DFT results

PBEsol gives AgAuC2N2S2 (space group Cc) a theoretical band gap of 2.05 eV.
r2SCAN+D3(BJ)-ATM gives neutral antisite arsenic on the phosphorus sublattice (next to 4 In) in monoclinic In5Al3P3As5 (space group Pm) (32-atom cell, from the pure elements) a formation energy of 0.10 eV.
GAM gives gallium at the tin position (next to 2 Si and 2 Sn) in triclinic Sn2GeSi11 (space group P1) (1 in 4) (remark: doubtful: it includes the strain energy of another functional's geometry) a substitution energy of -0.89 eV.
PBEsol gives Se substituting for O in ScCuOS (space group R-3m) (1 in 8) a substitution energy of 5.17 eV.